DFT results

At the DFT-r2SCAN level, FeGe$_{2}$Mn (space group P2$_{1}$, No. 4) shows a maximum magnetic moment on an individual atom of 2.99 μ_B, a J$_{s}$ of 1.02 T, a Fermi-level spin polarization magnitude of 2 % and a ferromagnetic stabilization energy relative to the lowest competing magnetic order of 9 meV per magnetic atom.